r2SCAN+U+rVV10 run on iron(III) oxychloride (Pmmn) finished: net magnetic moment μ = 0.00 μB per atom
r2SCAN+rVV10 run on LiAgF₆ (R3̄) finished: density = 4.17 g/cc, energy relative to the most stable decomposition products = -17 meV atom⁻¹, atomisation energy per atom = 2.74 eV/atom
HSE06 hybrid DFT run on (NO₂)ClO₄ (C2/c) finished: computed Eg^dir = 3.76 eV
GGA-PBE run on NaW₂P₃ (P6₃/mmc), no spin finished: atomic volume = 16.8 Å³ per atom
r2SCAN meta-GGA run on Si: the Si(001) surface with 1 B and 1 C added, structure ea79cd finished: energy difference ΔE with respect to the starting configuration = -2.01 eV
golden rule with model ε(q) on k·p from HSE with spin-orbit coupling, exact exchange interpolated by composition run on AlIn₃As₄ under +1.35% strain finished: base-10 logarithm of the direct electron Auger coefficient = -30.21 cm⁶/s, log10 of the phononless hole Auger coefficient = -28.42 cm⁶/s
GGA-PBE run on RaIr₂ (Fd3̄m) finished: density = 15.68 g/cc, atomisation energy per atom = 5.16 eV/atom, D(EF) = 1.47 per eV per atom
GGA-PBEsol run on Ag₃ICl₂ (Cmcm) finished: formation energy = -0.34 eV/atom
r2SCAN+rVV10 run on Cr2BrCl4F (P1) finished: atomic volume = 22.0 Å³ per atom
VASP (PBE, half hole) run on H–Si–NH–Si–Br dimer under +0.5% strain finished: Si 2p core-level shift of the left atom = 0.63 eV, 2p core-level shift (CLS) of the right-hand silicon atom = 1.32 eV
r2SCAN meta-GGA run on Rb₂ScInO₄ (C2/m) finished: density = 5.42 g/cc, energy relative to the most stable decomposition products = 22 meV atom⁻¹, atomisation energy per atom = 4.72 eV/atom
r2SCAN meta-GGA run on TiNbMoB₆ (P6̄m2) finished: formation energy = -0.73 eV/atom